Computed values

trirutile-type MgBi2O6, Li_Bi defect, site fraction 1/8 | PBE0-1/3 | net spin moment of the cell 4 μB | largest spin moment on one atom 0.882 μB
Y2MnSnO6 (R3), neutral V_O defect (site 2 of 2), 40-atom simulation cell | PBEsol | net spin moment of the cell 20 μB | largest spin moment on one atom 4.156 μB
Ba3CaFe2O9 (P-3m1), In_Fe defect, site fraction 1/4 | r2SCAN (remark: doubtful: the moment doesn't fit the electron count, so bands are partly filled on this k-mesh) | net spin moment of the cell 2.124 μB | largest spin moment on one atom 2.428 μB
GeSiN2O (Pmm2), S_N defect (next to 1 Ge and 2 Si), site fraction 1/16 | r2SCAN | net spin moment of the cell 1 μB | largest spin moment on one atom 0.151 μB
Mn2Cr3GaS8 (R-3m), neutral V_Cr defect, 28-atom simulation cell | r2SCAN | net spin moment of the cell 1.992 μB | largest spin moment on one atom 4.029 μB
O1-nickel(IV) oxide (P-3m1), Co_Ni defect, site fraction 1/18 | r2SCAN+rVV10 | net spin moment of the cell 1 μB | largest spin moment on one atom 0.838 μB
hexagonal perovskite barium nickel trioxide, Au_Ni defect, site fraction 1/6 | r2SCAN | net spin moment of the cell 1 μB | largest spin moment on one atom 0.461 μB
chalcopyrite silver aluminium telluride, Hf_Al defect, site fraction 1/10 | r2SCAN+D3(BJ)-ATM | net spin moment of the cell 1 μB | largest spin moment on one atom 0.550 μB
CsLiCdO2 (C2/m), neutral V_Cd defect, 30-atom simulation cell | optB88-vdW | net spin moment of the cell 1.999 μB | largest spin moment on one atom 0.302 μB
Ga6AlN7 (Cm), neutral V_Ga defect (site 3 of 6), 28-atom simulation cell | WC | net spin moment of the cell 3 μB | largest spin moment on one atom 0.243 μB
Ca5As4P4 (C2/m), neutral V_Ca defect (site 2 of 3), 26-atom simulation cell | PBEsol (remark: doubtful: the moment doesn't fit the electron count, so bands are partly filled on this k-mesh) | net spin moment of the cell 0.983 μB | largest spin moment on one atom 0.101 μB
InGa3Al2N6 (P3m1), neutral V_N defect (site 4 of 6), 36-atom simulation cell | revTPSS (remark: doubtful) | net spin moment of the cell 0.007 μB | largest spin moment on one atom 0.001 μB
ZrMn6AlSn5 (P-6m2), neutral Zr-on-Sn antisite (site 1 of 4), 39-atom cell | SOGGA (remark: doubtful) | net spin moment of the cell 36.36 μB
SrPuO4 (R-3m), N_O defect (4-fold site), site fraction 1/16 | PBEsol+U | net spin moment of the cell 7.001 μB | largest spin moment on one atom 2.644 μB
hexagonal gadolinium(III) oxide (P-3m1), N_O defect (6-fold site), site fraction 1/18 | r2SCAN | net spin moment of the cell 85 μB | largest spin moment on one atom 6.909 μB
Ti3Cr2C2N3 (R-3m), neutral V_Cr defect, 40-atom simulation cell | HSE06 | net spin moment of the cell 18.22 μB | largest spin moment on one atom 2.546 μB